Calculated properties

Calculations on Sc2Dy3S7 (C2/m) with r²SCAN yield a luminous transmittance of a 10 nm thick film of 87 %, a spectral width of the hyperbolic regime of 0.68 eV and a mean interband ε″ (800–2500 nm) of 3.9.

With r²SCAN, we obtain for AuSr2 (Cmc2_1) a luminous transmittance of a 10 nm thick film of 51 %, a spectral width of the hyperbolic regime of 0.00 eV and a mean interband ε″ (800–2500 nm) of 26.

With r2SCAN+rVV10, we obtain for La4P3Te (P6_3/mmc) a luminous transmittance of a 10 nm thick film of 45 %, a spectral width of the hyperbolic regime of 0.17 eV and a mean interband ε″ (800–2500 nm) of 8.6.

With r²SCAN, we obtain for YCa4S5 (I4/mmm) a luminous transmittance of a 10 nm thick film of 94 %, a spectral width of the hyperbolic regime of 0.46 eV and a mean interband ε″ (800–2500 nm) of 4.1.